Calculated properties

[r2SCAN on HSE06 geometries] rutile TiO2 (P42/mnm), Al on Ti's site next to F on O's site, charge +1, spin 1/2, about C1 symmetry, nucleus: Ti with 6 O at 1.86 to 2.16 Å, 2.16 Å from the atom with the most spin: ⁴⁷Ti quadrupolar coupling constant = -18.6 MHz, Voronoi spin population of the atom = -0.022 electrons